First-principles data

Task: estimate the rVV10 result for Pt$_{2}$Se$_{3}$Te (P3m1).
Answer: density of states within about 0.2 eV of the Fermi level 0.322 states/eV per atom

Task: estimate the MS-PBEl result for SrLaAuGa (F$\bar{4}$3m) (on the lattice of CaLaAuGa).
Answer: density of states within about 0.2 eV of the Fermi level 0.647 states/eV per atom and mean Fermi velocity 4.987 10⁵ m/s

Q: What does mBEEF give for SrGaN (P4/nmm) (-3% uniaxial strain along [100])?
A: The density of states within about 0.2 eV of the Fermi level is 0.169 states/eV per atom, the energy relative to the unstrained cell is 3.748 meV/atom and the uniaxial stress, positive in tension is -2.218 GPa.

Task: estimate the HSE06+D3(BJ) result for orthorhombic CuTe (+1.5% biaxial strain in the (001) plane) (remark: doubtful).
Answer: density of states within about 0.2 eV of the Fermi level 0.314 states/eV per atom and mean Fermi velocity 7.873 10⁵ m/s

Q: What does hybrid DFT (HSE06) give for C54 TiSi$_{2}$ (Fddd) (+1.2% uniaxial strain along [001])?
A: The density of states within about 0.2 eV of the Fermi level is 0.301 states/eV per atom.

Task: estimate the r²SCAN+D3(BJ) result for rhombohedral Sb (+2.25% shear strain between [1-100] and [0001]).
Answer: density of states within about 0.2 eV of the Fermi level 0.054 states/eV per atom

Q: What does hybrid DFT (HSE06) give for ZrAuGa (P6$_{3}$mc)?
A: The density of states within about 0.2 eV of the Fermi level is 0.205 states/eV per atom.

Q: What does HISS+SOC give for Ru$_{2}$AgCu$_{5}$ (P4/mmm)?
A: The density of states within about 0.2 eV of the Fermi level is 0.268 states/eV per atom.

Task: estimate the WC result for TiRh5 (Cmmm) (-2% uniaxial strain along [001]).
Answer: density of states within about 0.2 eV of the Fermi level 1.092 states/eV per atom

Task: estimate the HISS result for TiPtPdZn (I$\bar{4}$m2).
Answer: density of states within about 0.2 eV of the Fermi level 0.084 states/eV per atom

Q: What does DFT-LDA give for MoZr2TiN4 (Cmmm)?
A: The density of states within about 0.2 eV of the Fermi level is 0.389 states/eV per atom.

Task: estimate the MS1 result for ScTiMn$_{4}$ (F$\bar{4}$3m) (remark: doubtful).
Answer: density of states within about 0.2 eV of the Fermi level 0.453 states/eV per atom, spin polarisation near the Fermi level 16.91 % and largest spin moment on one atom 1.257 μB

Q: What does HSE06+D3(BJ) give for NbCdCl4 (C2/m)?
A: The density of states within about 0.2 eV of the Fermi level is 0.144 states/eV per atom.

Q: What does OFR2 give for Mo2Cr3Fe (R-3m) (-1.5% uniaxial strain along [11-20])?
A: The density of states within about 0.2 eV of the Fermi level is 1.377 states/eV per atom, the energy relative to the unstrained cell is 2.316 meV/atom and the uniaxial stress, positive in tension is -4.182 GPa.

Q: What does DFT (r2SCAN) give for L10 TiIr?
A: The density of states within about 0.2 eV of the Fermi level is 0.898 states/eV per atom, the mean Fermi velocity is 4.416 10⁵ m/s, the Drude plasma energy (mean over directions) is 6.207 eV, the Drude plasma energy (in the basal plane) is 5.646 eV, the Drude plasma energy (along c) is 7.199 eV and the resistivity times mean free path, ρλ (mean over directions) is 6.736 10⁻¹⁶ Ω m².

Q: What does DFT (r2SCAN) give for In2B3As3Sb2 (Imm2) (at 16 GPa)?
A: The density of states within about 0.2 eV of the Fermi level is 0.334 states/eV per atom.

Task: estimate the DFT (PBEsol) result for Ba$_{2}$CuAuO$_{4}$ (P4/mmm) (-1% biaxial strain in the (100) plane) (remark: doubtful).
Answer: density of states within about 0.2 eV of the Fermi level 0.634 states/eV per atom

Q: What does DFT (r2SCAN) give for RhNiP (F$\bar{4}$3m) (on the lattice of CuNiP)?
A: The density of states within about 0.2 eV of the Fermi level is 0.489 states/eV per atom, the mean Fermi velocity is 4.774 10⁵ m/s and the largest spin moment on one atom is 0.000 μB.

Q: What does DFT (r2SCAN) give for Li$_{2}$ZnAsS$_{4}$ (I$\bar{4}$2m) (remark: doubtful: the average over energy may be far from the value at the Fermi level itself, and can even change the other way)?
A: The density of states within about 0.2 eV of the Fermi level is 0.375 states/eV per atom.

Q: What does DFT (PBEsol) give for MoAl$_{3}$Cu$_{2}$ (P4/mmm) (remark: doubtful)?
A: The density of states within about 0.2 eV of the Fermi level is 0.569 states/eV per atom.

Q: What does DFT (r2SCAN) give for PdCu$_{5}$ (P$\bar{6}$2m)?
A: The density of states within about 0.2 eV of the Fermi level is 0.330 states/eV per atom, the Drude plasma energy (mean over directions) is 7.454 eV, the Drude plasma energy (in the basal plane) is 7.711 eV, the Drude plasma energy (along c) is 6.912 eV, the resistivity times mean free path, ρλ (mean over directions) is 8.017 10⁻¹⁶ Ω m² and the resistivity times mean free path, ρλ (in the basal plane) is 7.422 10⁻¹⁶ Ω m².

Task: estimate the DFT (r2SCAN) result for Zr2TaIr (P42/mmc) (on the lattice of Ti2TaIr).
Answer: density of states within about 0.2 eV of the Fermi level 0.735 states/eV per atom

Task: estimate the vdW-DF3-opt1 result for TaO (R-3m) (at 4 GPa).
Answer: density of states within about 0.2 eV of the Fermi level 0.418 states/eV per atom and mean Fermi velocity 7.939 10⁵ m/s

Q: What does revTPSS give for NbFe$_{2}$In (Fm$\bar{3}$m) (+2% biaxial strain in the (110) plane, other dimensions held)?
A: The density of states within about 0.2 eV of the Fermi level is 0.261 states/eV per atom, the mean Fermi velocity is 1.358 10⁵ m/s, the energy relative to the unstrained cell is 15.62 meV/atom and the mean in-plane stress, positive in tension is 9.168 GPa.